crystal & symmetry & functional & mass per unit volume [g cm⁻³] & E_hull (compound itself excluded from the hull) [meV/atom] & cohesion energy [eV per atom] \\
\hline
Li26AgBi9 & P63/mcm & r2SCAN+rVV10 & 4.79 & 8 & 2.48 \\